DFT results

KCuZnTe2 (space group I-4m2)
functional: HSE06
calculated minimum vertical gap between the valence and conduction bands: 1.93 eV